Pt3Cu2 in P4/m was studied in BEEF-vdW (remark: doubtful: it includes the strain energy of another functional's geometry), where its formation energy equals -0.08 eV per atom.
Within rev-vdW-DF2, AlGaGe2S6 in P312 is found to have a formation energy of -0.63 eV per atom.
Within hybrid DFT (HSE06), orthorhombic CdMgSSe in Pmn2$_1$, orthorhombic is found to have a formation energy of -1.14 eV per atom.
Within hybrid DFT (HSE06), monoclinic AlAu$_4$Ag$_4$ in Cm, monoclinic is found to have a formation energy of -0.11 eV per atom.
Within DFT-LDA, Ti3MoPt in Cmcm (remark: doubtful: it includes the strain energy of another functional's geometry) is found to have a formation energy of -0.56 eV per atom.
ScHfZr6 in Amm2 was studied in TM (remark: doubtful: it includes the strain energy of another functional's geometry), where its formation energy equals -0.01 eV per atom.
Within r2SCAN+D3(BJ), orthorhombic BiLuO$_3$ in Pnma, orthorhombic is found to have a formation energy of -2.59 eV per atom.
Within BLYP, orthorhombic Zn$_3$PbSSe$_3$ in Pmm2, orthorhombic is found to have a formation energy of -0.74 eV per atom.